Calculated properties

According to r2SCAN meta-GGA, Rh₂TaGa [I4/mmm, tetragonal] (remark: metallic, and in good metals electrons carry most of the heat) has a Wiedemann–Franz electronic thermal conductivity at room temperature of 22 W m-1 K-1, a B/G of 2.90, a longitudinal elastic wave velocity (vl) of 5.24 km/s, a transverse wave speed cT of 2.55 km/s, an average sound speed v_avg of 2.86 km/s, a characteristic Debye temperature Θ of 348 K and a minimum lattice contribution to the thermal conductivity of 0.96 W m-1 K-1. At the r2SCAN meta-GGA level, NdNi2As2 [P4/nmm] (remark: metallic, and in good metals electrons carry most of the heat) shows a Wiedemann–Franz electronic thermal conductivity at room temperature of 25 W m-1 K-1, a B/G of 2.23, a longitudinal elastic wave velocity (vl) of 5.00 km/s, a transverse wave speed cT of 2.65 km/s, an average sound speed v_avg of 2.96 km/s, a characteristic Debye temperature Θ of 346 K and a minimum lattice contribution to the thermal conductivity of 0.88 W m-1 K-1.